Simulation summary

With PBEsol, we obtain for the (10-10) Rh4VMg3 surface (space group #166) (d_slab = 3.7 Å) a DOS within ~0.2 eV of EF of 0.662 states/eV per atom.
Calculations on Rh8Sn (space group I4/mmm) with r2SCAN yield a DOS within ~0.2 eV of EF of 1.525 states/eV per atom.
With LDA, we obtain for the (11-20) Al2PAs surface (space group #166) (d_slab = 9.0 Å) a DOS within ~0.2 eV of EF of 0.163 states/eV per atom.
With optPBE-vdW, we obtain for the (11-20) surface of BaPdP (space group P-6m2) (4.2 Å film) (remark: doubtful) a DOS within ~0.2 eV of EF of 1.071 states/eV per atom.